Simulation summary

TaW5 [Cmmm] by SevenNet-l3i5 (machine-learned potential) => VRH shear modulus G 84.39 GPa, Hill Young's modulus EH 231.8 GPa
HfN5Ti4 [Immm], applied [010]–[001] shear of +3.6% by PBE => density of electronic states g(E) within roughly 0.2 eV on either side of the Fermi level 0.419 states/eV per atom, strain-induced change in total energy 6.150 meV/atom, stress in shear 5.417 GPa
zinc telluride (ZnTe) [F-43m], (001)-plane biaxial strain: -1.2% by PBE => crystal density 5.492 g/cm^3, mean nearest-neighbor separation 2.666 Å, shortest center-to-vertex distance in the Zn coordination polyhedron 2.666 Å, longest Zn–neighbour distance in the first coordination sphere 2.666 Å, relative change in the (001) interplanar spacing 1.276 % [measured: unstrained ZnTe (cubic, F-43m): density 5.67 g/cm³ (single crystal)]
BiMgReSb [I4/mmm], under 1 GPa by optB88-vdW => average volume per atom 23.6 Å^3/atom
C2NbSi [P63mc], under 20 GPa by PBEsol => lowest ω_opt(Γ) (< 0 if imaginary) 78.24 1/cm
TiV2NbO8 [C2/m] by r2SCAN => density of electronic states g(E) within roughly 0.4 eV on either side of the Fermi level 0.355 states/eV per atom, spin polarization near EF 98.65 %, highest spin magnetic moment among all atomic sites 1.422 μ_B
K3NaO8Te2 [P-3m1] by r2SCAN => bulk modulus K 31 GPa
Cd3MgZn2O6 [P31m] by HSE06 => calculated E_gap 1.79 eV
CdHg2Se4Sn [Pmmm] by PET-MAD-S 1.6 (machine-learned potential) (remark: without LO-TO splitting) => highest Γ-point phonon frequency 150 1/cm
Mg3O4Zn [P4/mmm] by SevenNet-l3i5 (machine-learned potential) => average volume per atom 9.8 Å^3/atom
Ca8Sb4OH2 [I4/mmm] by PBEsol => crystal density 3.886 g/cm^3, mean nearest-neighbor separation 2.575 Å, a 4.598 Å, unit cell dimension c 33.38 Å, d_avg (Ca site to first-shell neighbours) 2.401 Å
AgCu2Sn [Amm2], (100)-plane biaxial strain: -1% by PBEsol => longest Ag–neighbour distance in the first coordination sphere 2.977 Å, relative change in the (100) interplanar spacing 1.084 %
GaIr3 [P63/mmc] by PET-OMat-S (machine-learned potential) => formation energy -0.04 eV/atom
CoMnMoSc [P4mm] by LDA (remark: doubtful: it includes the strain energy of another functional's geometry) => formation energy -0.04 eV/atom
Zn4SeS3 [P-43m] by r2SCAN+D4 (remark: without LO-TO splitting) => highest Γ-point phonon frequency 317 1/cm
BiGeMgN [P3m1] by r2SCAN => average volume per atom 21.8 Å^3/atom